DFT results

[r²SCAN] zinc-blende silicon carbide, substitutional Hf on the Si site (HfSi), neutral charge state: off-center displacement of Hf = 0.00 Å